DFT results

When orthorhombic ordered CrSeI0.5Br0.5 (Ama2, No. 40) is calculated with r2SCAN+rVV10, averaged at 300 K, the average effective mass of holes is 0.31 m₀.
When rhombohedral potassium tin antimonide (KSnSb) (R3m, No. 160) is calculated with r2SCAN+rVV10, averaged at 300 K, the average effective mass of holes is 0.35 m₀.
When trigonal CaGeAsBr3 (P3m1, No. 156) is calculated with r2SCAN+rVV10, averaged at 300 K, the average effective mass of holes is 0.85 m₀.
We ran r2SCAN+rVV10, averaged at 300 K on orthorhombic barium yttrium silver selenide (BaYAgSe3) (Cmcm, No. 63) and found that its average effective mass of holes is 0.65 m₀.
We ran a calculation of effective masses (r2SCAN on HSE06+D3's structure, without spin-orbit coupling) on orthorhombic ScSeBr (Cmcm, No. 63) and found that its average effective mass of holes is 0.57 m₀, its m*_DOS,e is 2.75 m₀, its lightest principal electron mass is 0.96 m₀, its electron effective mass in the heaviest direction is 7.00 m₀, its interband spacing to the next-higher band at the electron band edge is 0.12 eV and its density of states effective mass of holes mdh is 1.19 m₀.
When tetragonal copper gallium selenide (CuGa5Se8) (P-42m, No. 111) is calculated with r2SCAN, averaged at 300 K, the average effective mass of holes is 1.36 m₀.
When trigonal BiSbSe2Br2 (P3m1, No. 156) is calculated with r2SCAN+rVV10, averaged at 300 K, the average effective mass of holes is 1.24 m₀.
We ran r2SCAN+rVV10, averaged at 300 K on Ga4As3P (P-43m) and found that its average effective mass of holes is 0.37 m₀.
When rhombohedral LuCu3Se2I2 (R3m, No. 160) is calculated with a calculation of effective masses (r2SCAN on HSE06's structure, without spin-orbit coupling), the average effective mass of holes is 1.199 m₀, the m*_DOS,e is 0.44 m₀, the lightest principal electron mass is 0.274 m₀, the electron effective mass in the heaviest direction is 1.539 m₀, the interband spacing to the next-higher band at the electron band edge is 1.09 eV and the density of states effective mass of holes mdh is 2.15 m₀.
We ran a calculation of effective masses (r2SCAN on HSE06's structure, without spin-orbit coupling) on tetragonal barium hafnium oxide (Ba2HfO4) (I4/mmm, No. 139) and found that its average effective mass of holes is 1.80 m₀, its m*_DOS,e is 0.56 m₀, its lightest principal electron mass is 0.49 m₀, its electron effective mass in the heaviest direction is 0.78 m₀, its interband spacing to the next-higher band at the electron band edge is 0.23 eV and its density of states effective mass of holes mdh is 4.96 m₀.
When BiSbI4Cl2 (C2/m) is calculated with r2SCAN+D4, averaged at 300 K, the average effective mass of holes is 0.93 m₀.
When triclinic YP12I3 (P-1, No. 2) is calculated with r2SCAN+rVV10, averaged at 300 K, the average effective mass of holes is 0.41 m₀.
When tetragonal Cs2PdI2Cl4 (I4/mmm, No. 139) is calculated with r2SCAN, averaged at 300 K, the average effective mass of holes is 1.569 m₀.
When monoclinic ZnSiSbAs (Cc, No. 9) is calculated with r2SCAN, averaged at 300 K, the average effective mass of holes is 0.26 m₀.
When triclinic Si7PH7 (P1, No. 1) is calculated with r2SCAN+rVV10, averaged at 300 K, the average effective mass of holes is 0.42 m₀.
We ran a calculation of effective masses (r2SCAN on HSE06's structure, without spin-orbit coupling) on Mg6SbPN2 (P4/mmm) and found that its average effective mass of holes is 0.41 m₀, its m*_DOS,e is 0.60 m₀, its lightest principal electron mass is 0.26 m₀, its electron effective mass in the heaviest direction is 0.31 m₀, its interband spacing to the next-higher band at the electron band edge is 1.23 eV and its density of states effective mass of holes mdh is 1.35 m₀.
When ilmenite-type MnSnO3 (R-3, No. 148) is calculated with r2SCAN+U, averaged at 300 K, the average effective mass of holes is 3.83 m₀.
We ran r2SCAN+D4, averaged at 300 K on monoclinic Cu4SI2 (C2, No. 5) and found that its average effective mass of holes is 0.85 m₀.
We ran r2SCAN, averaged at 300 K on chalcopyrite CuAlS2 (I-42d) and found that its average effective mass of holes is 1.53 m₀. As measured, CuAlS2 (I-42d) has a hole mass of 1.1 m_e (single crystal, heavy holes, topmost valence band V1, from exciton translation mass 1.0-1.3, exciton reflectivity analysis).
We ran r2SCAN+rVV10, averaged at 300 K on triclinic rhodium iodide (RhI3) (P-1, No. 2) and found that its average effective mass of holes is 4.10 m₀.
We ran r2SCAN, averaged at 300 K on cinnabar-type HgO (P3121, No. 152) and found that its average effective mass of holes is 2.21 m₀.
When tetragonal Tl5Se2Br (I4/mcm, No. 140) is calculated with r2SCAN+rVV10, averaged at 300 K, the average effective mass of holes is 0.26 m₀.
When rhombohedral calcium thorium arsenide (CaThAs2) (R-3m, No. 166) is calculated with r2SCAN+rVV10, averaged at 300 K, the average effective mass of holes is 0.62 m₀.
We ran r2SCAN, averaged at 300 K on Ca2B2O5 (P21/c) and found that its average effective mass of holes is 3.64 m₀.